Computed values

## monoclinic AsOBr (space group C2)
an optimally tuned hybrid with spin-orbit coupling results
theoretical band gap: 4.9 eV

## AsPO4 (space group Cc)
HSE06 results
theoretical band gap: 5.6 eV

## cubic CdPo (cadmium polonide) (space group F4̄3m)
r²SCAN+rVV10 results
theoretical band gap: 0.0 eV

## Cd(OH)Cl (space group P63mc)
HSE06 results
theoretical band gap: 4.0 eV

## orthorhombic ordered Ba₀.₁₂₅Ca₀.₈₇₅BrF (space group Pmm2)
DD-r²SCANH with spin-orbit coupling results
theoretical band gap: 7.3 eV

## WO3 (space group P21/c)
r²SCAN results
theoretical band gap: 2.2 eV
experimental value: WO3 (phase not stated): band gap 2.8 eV (orthorhombic)

## hexagonal SrMg₅ (space group P6/mmm)
r²SCAN results
theoretical band gap: 0.0 eV

## orthorhombic HgCdAsBr (space group Pmma)
r²SCAN+rVV10 results
theoretical band gap: 1.5 eV